DFT results

Crystal & Space group & System & Functional & Remark & Result \\
\hline
CdPb5S2Se4 & P1 & on the lattice of CdHg5S2Se4 & LDA & - & mh* (harmonic average over directions) 0.685 mₑ \\
Sc6WO12 & R-3 & +2.4% biaxial strain in the (0001) plane & GGA-PBEsol & doubtful & conduction-band effective mass 4.68 mₑ \\